First-principles data

r²SCAN+rVV10 run on LiScP₂S₆ in P3̄1c finished: hole effective mass in the ab plane = 2.7 m_0, hole effective mass along [001] = 1.4 m_0
r²SCAN+U run on RaGd2CoO5 in Immm finished: mh* (∥ a) = 2.5 m_0, hole effective mass along [001] = 11 m_0, hole mass along the b-axis = 24 m_0